Computed values

1. bare MgO(100) surface, reaction Mg* + Zn(CH3)2(g) → [1 Zn in Mg's place]* + Mg(CH3)2(g) at a top Mg atom (originally bonded to 5 O), 1.41 nm² cell: r2SCAN+rVV10 (remark: not checked against measurements) energy change of the conversion reaction 2.96 eV